CoNi2Si6 (Immm), neutral cobalt on the nickel site, 36-atom host supercell / PBEsol / average nearest-neighbor outward relaxation at the defect site -0.023 angstrom / max. displacement of host atoms 0.025 angstrom
Sc2InN3 (P-3m1), lead substitutional on indium, biaxial ε∥ = +3% in (0001) ({111} in cubic indices), 1/4 substitution / LDA / lattice parameter a 3.287 angstrom / c-axis lattice parameter 7.686 angstrom / mean dopant-site bond length (CN = 6) 2.400 angstrom / change in average atomic volume 1.567 %
ZrTi3N4 (Cmmm) / SevenNet-0 (machine-learned potential) / heat of formation -1.74 eV atom⁻¹
MoPtNi (Imm2) / PET-OMat-S (machine-learned potential) / mean atomic volume 13.9 Å³ per atom
EuB6 (110) (Pm-3m), d_slab = 5.8 Å / PBEsol / nearest-neighbor distance averaged over all atoms 1.845 angstrom / slab thickness d between the centres of the outermost atoms 4.646 angstrom / minimum atomic pair distance r_min 1.633 angstrom
Ga8Se7S (Cm), 2D sheet, thickness 1 layer / HSE06@PBE (remark: doubtful) / electron affinity (EA) 3.47 eV
Ga6N3P2As (P3m1) / r2SCAN / N(E) within ~0.4 eV of EF 0.056 states/eV per atom
TaTi3Si4 (Pmmm), neutral titanium vacancy (site 1 of 3), pure-element reservoirs, 32-atom supercell / PBEsol / ΔEf 2.12 eV
IrRhAl2 (110) (P4/mmm), d_slab = 6.3 Å / r2SCAN / nearest-neighbor distance averaged over all atoms 2.549 angstrom / slab thickness d between the centres of the outermost atoms 4.332 angstrom / minimum atomic pair distance r_min 2.517 angstrom
Mn2NbVO7 (Cm) / PBEsol0 / calculated band gap Eg 2.52 eV
beta-Zr (Im-3m) / revPBE / N(E) within ~0.4 eV of EF 1.892 states/eV per atom
2H-WTe2, 2D sheet, 4 layers thick / HSE06@PBE / calculated smallest valence-to-conduction band gap at the same k-point 1.451 eV